We ran PBE on the (110) tetragonal Fe-Co-Ni compound Fe2CoNi surface in P4/mmm (8.1 Å slab) (remark: doubtful: it includes the strain energy of another functional's geometry) and found that its surface energy is 1.82 J/m².
When the (110) tetragonal Ti-Ta-Ru-Co compound TiTaRuCo surface in P4mm (8.7 Å slab) is calculated with PBE, the surface energy is 2.13 J/m².
We ran PET-MAD-S 1.6 (machine-learned potential) on the (001) monoclinic Nb5S2Se2 surface in C2/m (6.9 Å slab) and found that its surface energy is 0.74 J/m².
When the (111) vacancy-ordered double perovskite Cl6Rb2Te surface in Fm-3m (6.1 Å slab) is calculated with r2SCAN (remark: doubtful: it includes the strain energy of another functional's geometry), the surface energy is 0.08 J/m².
When the (100) orthorhombic PtSi surface (5.7 Å slab) is calculated with MACE-MPA-0 (machine-learned potential), the surface energy is 1.42 J/m².
When the (100) monoclinic Ru-Ir compound RuIr5 surface in C2/m (4.4 Å slab) is calculated with PET-MAD-S 1.6 (machine-learned potential), the surface energy is 2.50 J/m².
Experimentally, V (bcc, Im-3m) has a mean surface energy of 2.5 J/m². When the (311) surface of V in Im-3m (6.8 Å film) is calculated with PBE, the surface energy is 2.67 J/m².
We ran MACE-MPA-0 (machine-learned potential) on the (100) orthorhombic ordered Sn0.5Ge0.5O2 surface in Cmmm (9.7 Å slab) and found that its surface energy is 1.03 J/m².
We ran PET-MAD-S 1.6 (machine-learned potential) on the (100) orthorhombic IrSSb surface in Pmn2_1 (9.6 Å slab) and found that its surface energy is 1.58 J/m².
We ran r2SCAN on the (11-20) rhombohedral CIn2S surface in R3m (5.8 Å slab) and found that its surface energy is 0.96 J/m².
When the (0001) hexagonal La2O3 surface in P-3m1 (12.4 Å slab) is calculated with r²SCAN+D3(BJ)-ATM, the surface energy is 0.94 J/m².
When the (100) surface of MnSeO3 in Pnma (6.0 Å film) is calculated with LDA (remark: not the ground state; doubtful: it includes the strain energy of another functional's geometry), the surface energy is 0.67 J/m².
We ran LDA (VWN) on the (110) γ-AlTi surface in P4/mmm (10.0 Å slab) (remark: doubtful: it includes the strain energy of another functional's geometry) and found that its surface energy is 1.90 J/m².
When the (11-20) surface of TaNbCN in P3m1 (6.0 Å film) is calculated with LDA (remark: doubtful: it includes the strain energy of another functional's geometry), the surface energy is 3.55 J/m².
When the (001) monoclinic Ni-Sn-Bi compound Ni3Sn2Bi2 surface in C2/m (5.2 Å slab) is calculated with vdW-DF (remark: doubtful: it includes the strain energy of another functional's geometry), the surface energy is 0.30 J/m².
When a (100)-oriented surface of monoclinic zinc tin oxide (ZnSnO3) in C2/m (12.6 Å slab) is calculated with PBE, the surface energy is 0.59 J/m².
We ran SevenNet-0 (machine-learned potential) on the (010) surface of InGa2As3 in Imm2 (6.2 Å film) and found that its surface energy is 0.48 J/m².
When the (111) cubic Mg-Lu compound Mg3Lu surface in Pm-3m (7.8 Å slab) is calculated with PBE (remark: doubtful: it includes the strain energy of another functional's geometry), the surface energy is 0.86 J/m².
When a (100)-oriented surface of monoclinic niobium rhenium silicide (NbReSi4) in C2/m (15.8 Å slab) is calculated with PBE, the surface energy is 1.92 J/m².
When a (100)-oriented surface of orthorhombic scandium vanadium aluminum arsenide (ScVAlAs) in Pmn2_1 (7.5 Å slab) is calculated with BLYP (remark: doubtful: it includes the strain energy of another functional's geometry), the surface energy is 0.75 J/m².
We ran PBE on the (100) surface of LaIrGe3 in I4mm (11.2 Å film) and found that its surface energy is 0.94 J/m².
We ran PBEsol on the (100) tetragonal Cu-Zn-Al compound CuZnAl4 surface in I422 (9.1 Å slab) and found that its surface energy is 1.22 J/m².
When the (11-20) surface of Fe3Co2Ni in P-3m1 (6.0 Å film) is calculated with PBE, the surface energy is 2.08 J/m².
We ran PBEsol on the (001) beta-O2Sb surface (14.3 Å slab) and found that its surface energy is 1.60 J/m².
We ran LDA on the (100) surface of CaAg in Cmcm (8.1 Å film) (remark: doubtful: it includes the strain energy of another functional's geometry) and found that its surface energy is 0.99 J/m².
We ran PET-OMAD-S (machine-learned potential) on the (11-20) rhombohedral BiGa2Sb surface in R3m (6.7 Å slab) and found that its surface energy is 0.43 J/m².
Experiment gives O2Si (quartz, P3121) a mean surface energy of 0.78 J/m² (powder). When a (0001)-oriented surface of quartz (O2Si) in P3_121 (12.7 Å slab) is calculated with RPBE+D3 (remark: doubtful: it includes the strain energy of another functional's geometry), the surface energy is 2.24 J/m².
We ran PBE on the (110) chalcopyrite AgInSe2 surface in I-42d (8.8 Å slab) and found that its surface energy is 0.27 J/m².
We ran PET-OMAD-S (machine-learned potential) on the (10-10) surface of wurtzite BP in P63mc (16.5 Å film) and found that its surface energy is 1.74 J/m².
When a (0001)-oriented surface of rhombohedral gallium aluminum oxide (GaAlO3) in R-3 (8.8 Å slab) is calculated with PBE+D3(BJ), the surface energy is 1.35 J/m².
In the lab, CdO (Fm-3m) shows a mean surface energy of 0.5 J/m² (rough surface enthalpy from heat of dissolution of powder, heat of solution calorimetry). When a (110)-oriented surface of cubic cadmium oxide (CdO) in F-43m (7.3 Å slab) is calculated with RPBE+D3 (remark: doubtful: it includes the strain energy of another functional's geometry), the surface energy is 0.90 J/m².
When the (100) surface of CoCu4 in C2/m (7.3 Å film) is calculated with PET-OMat-S (machine-learned potential), the surface energy is 1.79 J/m².